Simulation summary

Crystal & Symmetry & Method & Lowest zone-center optical phonon frequency (negative if imaginary) [cm^-1] \\
\hline
Ti$_3$Ta$_2$NbC$_6$ & #164 & PET-OMAD-S (machine-learned potential) & 78.84 \\
HfTiAu$_2$ & #99 & r2SCAN & 96.22 \\